Simulation summary

Task: estimate the RPBE//rev-vdW-DF2 result for the reaction dmap* → CH3N(CH3)CH2C(CH3)O* + H* on Ni-terminated δ-Ni2Si(100) (axes b < a < c) precovered with 15.3 Si per nm² (1.05 nm² cell, dmap: 1-dimethylamino-2-propoxide) (remark: a structure isn't fully relaxed).
Answer: activation energy from the adsorbed reactant 2.04 eV and change in apparent activation energy relative to the clean surface, both measured from the gas phase 0.78 eV

Q: What does RPBE//rev-vdW-DF2 give for C2H2(ads) → CHC(ads) + H(ads) on the Rh(100) surface?
A: The activation energy from the adsorbed reactant is 0.84 eV and the transition-state level on the energy profile, with the gas-phase reactant as zero is -1.72 eV.